Computed values

SbSe2 (R-3m), nanosheet, thickness 1 layer
functional: PET-OMat-S (machine-learned potential)
remark: doubtful: it includes the strain energy of another functional's geometry
formation energy per atom: -0.14 eV atom⁻¹

InSbGeTe4 (R3m), nanosheet, thickness 1 layer
functional: optPBE-vdW
formation energy per atom: -0.11 eV atom⁻¹